DFT results

Na2CuSbS4 (space group Amm2) ((001) in-plane biaxial strain of +3%) was studied in DFT (PBEsol), where its volume per atom equals 25.1 Å³/atom.
Within DFT (PBEsol), Zr2CuAs2 (space group P63/mmc) is found to have a lowest zone-center optical phonon frequency (negative if imaginary) of 76.98 cm⁻¹.
Within DFT (PBEsol), MnAu2 (space group C2/m) is found to have a formation energy from the elements of -0.01 eV per atom.
Within r2SCAN+D3(BJ), C4H4Cl2HgN2O (space group P21/c) (remark: doubtful: two programs disagree under rVV10) is found to have an electron effective mass m* of 2.14 m₀.
Sr2Ag2CoO2Se2 (space group I4/mmm) was studied in DFT (PBEsol), where its bulk modulus B equals 77 GPa.
LiCo3C (space group Pm-3m) was studied in AM05 (remark: doubtful: it includes the strain energy of another functional's geometry), where its formation energy from the elements equals 0.08 eV per atom.
Sr3C (space group Cmme) (at 1.5 GPa) was studied in optB88-vdW, where its volume per atom equals 33.4 Å³/atom.
ZrW2TaSi4 (space group C2/m) was studied in hybrid DFT (HSE06) (remark: doubtful: it includes the strain energy of another functional's geometry), where its formation energy from the elements equals -0.07 eV per atom.
Within EAM (force field), Ti5Co6Cu (space group Immm) (under uniaxial strain of +3% in the [001] direction) (remark: doubtful: it relaxed to a cell whose proportions differ from the given one's by over 8%) is found to have a volume per atom of 13.8 Å³/atom.
W2MoSiC4 (space group P3m1) ((0001) in-plane biaxial strain of -2%) was studied in DFT (r2SCAN), where its electronic DOS in a window of about ±0.4 eV centered on the Fermi energy equals 0.467 states/eV per atom, its strain energy equals 11.82 meV atom⁻¹ and its mean biaxial stress (tension positive) equals -8.257 GPa.
In2B2Al3As7 (space group R3m) (-3% biaxial strain in the (0001) plane) was studied in LAK, where its reflectivity at 589 nm equals 30.23 %, its optical constant n at 589 nm equals 3.413, its extinction coefficient k at 589 nm equals 0.304, its optical constant n at 193 nm equals 1.547 and its extinction coefficient k at 193 nm equals 2.781.
Cu2CdIn2Se5 (space group Cm) ((001) in-plane biaxial strain of -0.8%) was studied in hybrid DFT (HSE06), where its computed min. direct gap equals 0.623 eV, its strain energy equals 0.703 meV atom⁻¹ and its mean biaxial stress (tension positive) equals -0.554 GPa.